Simulation summary

formula  space group  system  theory  theoretical energy band gap [eV]
Al2STe2  Imm2  on the lattice of Ga2STe2  M11  7.7
SnGe3Si6  Imm2  (100)-plane biaxial strain: +1.5%  rev-vdW-DF2  0.0